Calculated properties

crystal & case & functional & remark & result \\
\hline
a single Pd adatom on graphene & - & PBEsol & the same calculation in r2SCAN+rVV10 missed its lab check on metal adatoms & adsorption energy from the free atom (negative if bound) -1.537 eV \\
methylated amorphous SiO2 (a model of SiOCH), with 2.8 Si-CH3 and 1.4 OH per nm² & reaction O-H* + Ru(EtCp)2 → O-Ru(EtCp)* + EtCpH (Ru(EtCp)2 = bis(ethylcyclopentadienyl)ruthenium) at a full inhibitor layer of (tert-butyl)(dimethylamino)dimethylsilane (bound by SiMe2(tBu)(NMe2) + H* → SiC6H15* + C2H7N; 0.7 per nm²), 1.45 nm² cell, gas at 10 Pa & transition-state theory on optB88-vdW//r2SCAN+rVV10 & not checked against measurements; one patch of a glass that a learned potential made; the slab may have a lower form; with estimated vibrations & log10 of the net rate per site in s⁻¹, ignoring competing reactions (150 °C) -20.3; log10 of the net rate per site in s⁻¹, ignoring competing reactions (250 °C) -15.6; log10 of the net rate per site in s⁻¹, ignoring competing reactions (350 °C) -12.5 \\
interstitial O in the Pd(100) subsurface & 1.6 O atoms/nm², most stable site up to 2.15 Å deep & rev-vdW-DF2 & - & vibrational frequency of O in the fixed host (lowest of three modes) 343 cm⁻¹; vibrational frequency of O in the fixed host (middle of three modes) 392 cm⁻¹; vibrational frequency of O in the fixed host (highest of three modes) 561 cm⁻¹ \\
the reaction CH2CCCHCHC* → CHCCCHCHC* + H* on Rh(211) & - & optB88-vdW//rev-vdW-DF2 & the same calculation in rev-vdW-DF2 missed its lab check & activation barrier from the adsorbed reactant 0.75 eV \\
V_N defect in the interface region of Al$_2$O$_3$ on GaN(0001) & 1.5 Å into the GaN from interface 1, the Ga face, (0001), of GaN against Al2O3, total charge +2, reaction: H in the N vacancy → the vacancy + H on a nearby anion & HSE06 & one path at one site in one model; not checked against measurements & reaction energy (final less initial state) 0.05 eV \\
free pair of neutral hydrogen and krypton atoms & lowest electronic state found, head-on collision, by centre-of-mass energy & scalar-relativistic ωB97M-V & not checked against measurements & distance of closest approach (at 1 eV) 1.776 Å; distance of closest approach (at 3 eV) 1.369 Å; distance of closest approach (at 10 eV) 0.992 Å; distance of closest approach (at 30 eV) 0.736 Å; distance of closest approach (at 100 eV) 0.4932 Å; distance of closest approach (at 300 eV) 0.3065 Å \\
interstitial hydrogen in an amorphous ZrO$_2$ stack between TiN(001) electrodes, enriched by 5.2 O per nm² & 8.1 Å from the electrode's outer plane at interface 1, in the amorphous ZrO2, 8.6×10¹³ per cm² & HSE06 & one site in one model & charge state at the electrode's Fermi level 1 e; number of Bader electrons that the electrode gains from the defect 0.35; length of the H atom's shortest bond, to O 0.970 Å; Bader charge of the H atom 0.58 e \\
gaseous Mo(iPrCp)⁻ & septet, anion of: (isopropylcyclopentadienyl)molybdenum & ωB97X-D3(BJ) & - & Hirshfeld charge on the Mo atom -0.39 e; Hirshfeld charge on the isopropylcyclopentadienyl ligand -0.61 e; Hirshfeld spin population on the Mo atom 5.51; Hirshfeld spin population on the isopropylcyclopentadienyl ligand 0.49 \\